First-principles data

Task: estimate the r²SCAN result for a Zn atom (neighbours O at 1.93, 1.97 and 2.01 Å; H at 1.65 Å; nearest metal Zn at 2.77 Å; 1.65 Å from the defect) at interstitial H (charge -1; as H on metal; nearest metals Zn at 1.6 Å, Ga at 1.7 Å, Ga at 3.5 Å, In at 3.5 Å and In at 3.6 Å) in amorphous In-Ga-Zn oxide (In:Ga:Zn = 1:1:2) (remark: such values missed their lab check; a learned potential made the glass; usually not the lowest form at this charge).
Answer: quadrupole coupling C_Q of ⁶⁷Zn 9.0 MHz and field-gradient asymmetry η 0.45

Task: estimate the LAK on r²SCAN geometries result for a Zn atom (bonded to 5 O; to 4 O without the defect; 3.72 Å from the defect) at an O vacancy (charge +2; the missing O was bonded to 2 In and 1 Ga; nearest metals In at 2.0 Å, Ga at 2.1 Å, Ga at 2.5 Å, In at 2.7 Å and Ga at 3.3 Å) in InGaZnO4 quenched into the amorphous state at 3 K ps⁻¹ (remark: such values missed their lab check; a learned potential made the glass).
Answer: quadrupole coupling C_Q of ⁶⁷Zn 15.3 MHz

Q: What does r²SCAN give for a Zn atom (bonded to 4 O; 3.91 Å from the defect) at an O vacancy holding two H (charge +2; as one H on metal and a hydroxyl; the missing O was bonded to 4 Zn; nearest metals Zn at 1.9 Å, Zn at 1.9 Å, Zn at 2.3 Å, Zn at 2.9 Å and Zn at 3.1 Å) in amorphous gallium-zinc oxide (1:5 Ga:Zn) (remark: such values missed their lab check; a learned potential made the glass)?
A: The quadrupole coupling C_Q of ⁶⁷Zn is -27.5 MHz and the field-gradient asymmetry η is 0.26.

Task: estimate the r²SCAN with semicore states result for a Zn atom (bonded to 5 O at 1.96 to 2.15 Å) in amorphous indium-zinc oxide (5:1 In:Zn) (defect-free, quenched sample 6) (remark: such values missed their lab check; a learned potential made the glass; the sign means little, as η is near 1).
Answer: quadrupole coupling C_Q of ⁶⁷Zn 10.6 MHz

Q: What does HSE06 on r²SCAN geometries give for a Zn atom (bonded to 5 O; to 4 O without the defect; 2.56 Å from the defect) at interstitial H (charge +1; as a hydroxyl; nearest metals Zn at 2.6 Å, In at 2.6 Å, In at 2.7 Å, In at 2.7 Å and In at 2.8 Å) in amorphous InGaZnO_x (In/Ga/Zn molar ratio 5/1/3) (remark: such values missed their lab check; a learned potential made the glass)?
A: The quadrupole coupling C_Q of ⁶⁷Zn is 29.4 MHz.

Task: estimate the HSE06 on r²SCAN geometries result for a Zn atom (bonded to 4 O; 3.51 Å from the defect) at an O vacancy with one H 2.5 Å away (charge -1; as H on metal; the missing O was bonded to 1 In and 3 Zn; the metals nearest to the vacant site are Zn at 1.5 Å, Zn at 1.7 Å, In at 2.1 Å, Zn at 2.1 Å and Zn at 3.1 Å) in amorphous In-Zn oxide (In:Zn = 1:3) (remark: such values missed their lab check; a learned potential made the glass; it may ionize in a larger cell; metals trap two of the electrons, and in HSE06 such forms are almost never as stable as charge +1).
Answer: quadrupole coupling C_Q of ⁶⁷Zn 20.0 MHz

Q: What does r²SCAN give for a Zn atom (bonded to 5 O; 3.94 Å from the defect) at an O vacancy holding two H (charge 0; as two H on metals; the missing O was bonded to 1 In and 3 Zn; nearest metals Zn at 1.9 Å, Zn at 2.0 Å, In at 2.1 Å, Zn at 2.7 Å and Zn at 2.9 Å) in amorphous indium-zinc oxide (1:2 In:Zn) (remark: such values missed their lab check; a learned potential made the glass; the sign means little, as η is near 1)?
A: The quadrupole coupling C_Q of ⁶⁷Zn is 8.0 MHz and the field-gradient asymmetry η is 0.90.

Q: What does r²SCAN give for a Zn atom (bonded to 5 O; to 4 O without the defect; 3.98 Å from the defect) at an O vacancy (charge +2; the missing O was bonded to 4 Zn; nearest metals Zn at 1.9 Å, Zn at 2.0 Å, Zn at 2.2 Å, Zn at 2.5 Å and Zn at 3.4 Å) in amorphous InGaZnO_x (In/Ga/Zn molar ratio 1/1/4) (remark: such values missed their lab check; a learned potential made the glass; includes a lasting rearrangement of the glass)?
A: The quadrupole coupling C_Q of ⁶⁷Zn is 14.1 MHz and the field-gradient asymmetry η is 0.66.

Task: estimate the r²SCAN result for a Zn atom (bonded to 4 O; 3.85 Å from the defect) (the higher in coupling of 2 such) at two interstitial H from a split H2 (charge 0; as one H on metal and a hydroxyl; the metals nearest to either H are Zn at 1.6 Å, Zn at 2.4 Å, Zn at 2.5 Å, In at 2.6 Å and In at 2.7 Å) in amorphous indium-zinc oxide (1:5 In:Zn) (remark: such values missed their lab check; a learned potential made the glass; includes a lasting rearrangement of the glass).
Answer: quadrupole coupling C_Q of ⁶⁷Zn 41.0 MHz and field-gradient asymmetry η 0.47

Task: estimate the HSE06 on r²SCAN geometries result for a Zn atom (bonded to 4 O; to 5 O without the defect; 2.14 Å from the defect) at an O vacancy (charge +2; the missing O was bonded to 1 Ga and 3 Zn; nearest metals Ga at 2.0 Å, Zn at 2.1 Å, Zn at 2.7 Å, Zn at 2.8 Å and Ga at 3.4 Å) in amorphous InGaZnO_x (In/Ga/Zn molar ratio 1/3/6) (remark: such values missed their lab check; a learned potential made the glass; the sign means little, as η is near 1).
Answer: quadrupole coupling C_Q of ⁶⁷Zn -37.5 MHz

Q: What does LAK on r²SCAN geometries give for a Zn atom (neighbours O at 1.90, 1.96 and 2.00 Å; H at 1.67 Å; nearest metal Zn at 3.01 Å; 1.67 Å from the defect) at interstitial H (charge -1; as H on metal; nearest metals Zn at 1.7 Å, Zn at 1.8 Å, Zn at 2.7 Å, Zn at 3.0 Å and Zn at 3.3 Å) in amorphous Ga-Zn oxide (Ga:Zn = 1:2) (remark: such values missed their lab check; a learned potential made the glass; usually not the lowest form at this charge; includes a lasting rearrangement of the glass)?
A: The quadrupole coupling C_Q of ⁶⁷Zn is -10.6 MHz and the field-gradient asymmetry η is 0.84.

Task: estimate the LAK on r²SCAN geometries result for a Zn atom (bonded to 4 O; 2.28 Å from the defect) at interstitial H (charge -1; as H on metal; nearest metals Zn at 1.7 Å, Zn at 1.8 Å, Zn at 2.3 Å, Zn at 2.4 Å and Zn at 2.7 Å) in amorphous gallium-zinc oxide (1:1 Ga:Zn) (remark: such values missed their lab check; a learned potential made the glass; usually not the lowest form at this charge; includes a lasting rearrangement of the glass).
Answer: quadrupole coupling C_Q of ⁶⁷Zn 12.0 MHz

Task: estimate the LAK on r²SCAN geometries result for a Zn atom (bonded to 4 O; 2.43 Å from the defect) at interstitial H (charge -1; as a hydroxyl; nearest metals Zn at 2.4 Å, In at 2.6 Å, In at 2.7 Å, In at 3.0 Å and In at 3.3 Å) in amorphous InGaZnO_x (In/Ga/Zn molar ratio 4/1/1) (remark: such values missed their lab check; a learned potential made the glass; metals trap two of the electrons, and in HSE06 such forms are almost never as stable as charge +1; includes a lasting rearrangement of the glass).
Answer: quadrupole coupling C_Q of ⁶⁷Zn 24.4 MHz

Task: estimate the r²SCAN result for a Zn atom (bonded to 4 O; 2.56 Å from the defect) at interstitial H (charge -1; as a hydroxyl; nearest metals Zn at 2.6 Å, Zn at 2.6 Å, In at 2.7 Å, In at 2.7 Å and Zn at 3.0 Å) in amorphous indium-zinc oxide (1:1 In:Zn) (remark: such values missed their lab check; a learned potential made the glass; it may ionize in a larger cell; metals trap two of the electrons, and in HSE06 such forms are almost never as stable as charge +1; includes a lasting rearrangement of the glass; the sign means little, as η is near 1).
Answer: quadrupole coupling C_Q of ⁶⁷Zn 32.3 MHz and field-gradient asymmetry η 0.92

Q: What does r²SCAN give for a Zn atom (bonded to 4 O; 2.43 Å from the defect) at interstitial H (charge +1; as a hydroxyl; nearest metals Zn at 2.4 Å, In at 2.6 Å, In at 2.8 Å, In at 2.9 Å and In at 3.0 Å) in amorphous indium-zinc oxide (2:1 In:Zn) (remark: such values missed their lab check; a learned potential made the glass; the structure isn't a minimum in HSE06)?
A: The quadrupole coupling C_Q of ⁶⁷Zn is -18.2 MHz and the field-gradient asymmetry η is 0.25.

Task: estimate the LAK on r²SCAN geometries result for a Zn atom (neighbours O at 1.92, 1.95 and 2.08 Å; H at 1.62 Å; nearest metal In at 2.83 Å; 1.62 Å from the defect) at an O vacancy holding one H (charge -1; as H on metal; the missing O was bonded to 3 In and 1 Zn; nearest metals In at 1.8 Å, In at 2.2 Å, Zn at 2.2 Å, In at 2.3 Å and Zn at 3.7 Å) in amorphous In-Ga-Zn oxide (In:Ga:Zn = 2:1:2) (remark: such values missed their lab check; a learned potential made the glass; it may ionize in a larger cell; metals trap two of the electrons, and in HSE06 such forms are almost never as stable as charge +1).
Answer: quadrupole coupling C_Q of ⁶⁷Zn 28.0 MHz and field-gradient asymmetry η 0.14

Q: What does LAK on r²SCAN geometries give for a Zn atom (bonded to 4 O; 2.92 Å from the defect) at an O vacancy holding one H (charge +1; as H on metal; the missing O was bonded to 2 In, 1 Ga and 1 Zn; nearest metals In at 2.0 Å, In at 2.1 Å, Ga at 2.7 Å, Zn at 2.9 Å and Zn at 3.0 Å) in amorphous InGaZnO_x (In/Ga/Zn molar ratio 3/2/1) (remark: such values missed their lab check; a learned potential made the glass)?
A: The quadrupole coupling C_Q of ⁶⁷Zn is 28.9 MHz.

Task: estimate the HSE06 on r²SCAN geometries result for a Zn atom (bonded to 4 O; 2.28 Å from the defect) at an O vacancy (charge 0; the missing O was bonded to 2 In and 2 Zn; nearest metals Zn at 1.4 Å, In at 1.8 Å, Zn at 2.3 Å, In at 3.1 Å and Zn at 3.2 Å) in amorphous InGaZnO_x (In/Ga/Zn molar ratio 1/3/2) (remark: such values missed their lab check; a learned potential made the glass).
Answer: quadrupole coupling C_Q of ⁶⁷Zn -30.0 MHz

Task: estimate the LAK on r²SCAN geometries result for a Zn atom (bonded to 4 O; 2.88 Å from the defect) at interstitial H (charge +1; as a hydroxyl; nearest metals Ga at 2.4 Å, In at 2.6 Å, Zn at 2.9 Å, In at 3.1 Å and In at 3.2 Å) in amorphous InGaZnO_x (In/Ga/Zn molar ratio 5/1/6) (remark: such values missed their lab check; a learned potential made the glass).
Answer: quadrupole coupling C_Q of ⁶⁷Zn -13.9 MHz

Task: estimate the HSE06 on r²SCAN geometries result for a Zn atom (bonded to 4 O; to 5 O without the defect; 2.39 Å from the defect) at an O vacancy with one H 2.2 Å away (charge -1; as H on metal; the missing O was bonded to 2 Ga and 1 Zn; the metals nearest to the vacant site are Ga at 1.4 Å, Ga at 1.6 Å, Zn at 2.4 Å, Ga at 2.7 Å and Zn at 3.1 Å) in amorphous gallium-zinc oxide (5:1 Ga:Zn) (remark: such values missed their lab check; a learned potential made the glass; metals trap two of the electrons).
Answer: quadrupole coupling C_Q of ⁶⁷Zn 30.8 MHz